DFT results

compound	symmetry	system	method	remark	result	lab value
brunogeierite (Fe2GeO4)	-	-	r2SCAN+U	-	formation energy -1.7 eV/atom	-
EuHfO3	#221	-	r2SCAN+rVV10	-	formation energy -3.6 eV/atom	-
K2S3O10	C2	-	DFT (PBE)	-	density 1.88 g/cm³; cohesive energy 4.31 eV/atom	-
RbGeCl3	#11	-	G0W0 from r2SCAN	-	computed excess of the least direct gap over the band gap by G0W0, before the exciton 0.01 eV	-
Sr4SiI3Br	#12	-	r2SCAN+rVV10	-	computed band gap 0.5 eV	-
Cs2CdI4	#20	gap: HSE06, wavelength: 589, thickness: 500	r2SCAN+rVV10 with independent particles and HSE06's gap	-	electronic permittivity by independent particles 3.45	-
Cs3PS3	R3m	-	r2SCAN+rVV10	-	volume 33 Å³/atom	-
NaUO3(OH)	#160	-	r2SCAN+rVV10	-	formation energy -2.5 eV/atom	-
DyNiC2	#38	-	DFT (PBE)	-	density 8.34 g/cm³; energy above competing phases -36 meV/atom; states at Fermi level 0.31 per eV per atom	-
NdPb4Sb4	P-3m1	-	r2SCAN+rVV10	4f levels left out	computed band gap 0.0 eV	-
Ca2La4Bi3	I4/mmm	-	DFT (r2SCAN)	-	density 6.88 g/cm³; energy above competing phases 5 meV/atom; cohesive energy 3.89 eV/atom; states at Fermi level 0.70 per eV per atom	-
1T-HfS2	#164	-	r2SCAN+rVV10	-	bulk modulus 39 GPa	bulk modulus 31.9 GPa
RbMnWBr6	P-6m2	-	r2SCAN+U+rVV10	-	magnetic moment 0.0 μB/atom	-
ScVCl4	#13	-	r2SCAN+U+rVV10	-	formation energy -1.8 eV/atom	-
PrPt3B	#99	-	DFT (r2SCAN)	-	density 14.78 g/cm³; energy above competing phases -35 meV/atom; states at Fermi level 0.12 per eV per atom	-
K2ZrSe3	#36	-	DFT (PBE)	-	magnetic moment 0.0 μB/atom	-
CeRh3	#221	-	DFT (r2SCAN)	-	density 11.37 g/cm³; energy above competing phases -71 meV/atom; cohesive energy 5.73 eV/atom; states at Fermi level 0.78 per eV per atom	-
Eu2Rh3Ir	#194	-	DFT (r2SCAN)	-	magnetic moment 2.2 μB/atom	-
Li2TiN2	#51	-	hybrid DFT (HSE06)	-	computed band gap 2.5 eV	-
Li2VCoAs2	#115	-	DFT (r2SCAN)	-	volume 16 Å³/atom	-
Li2GeC3I4	#164	-	r2SCAN+rVV10	-	formation energy -0.6 eV/atom	-
CoO(OH)	#160	-	r2SCAN+U+rVV10	-	formation energy -1.2 eV/atom	-
LaCu3O4	#223	-	the learned potential PET-MAD, at its own relaxed structure and not DFT's	-	volume in a learned potential, at its own relaxed structure 11.78 Å³ per atom; formation energy in a learned potential, at its own relaxed structures -1.581 eV per atom; energy above rivals in a learned potential, at its own relaxed structures 41 meV per atom	-
MnRuO4	#109	-	hybrid DFT (HSE06)	-	formation energy -1.4 eV/atom	-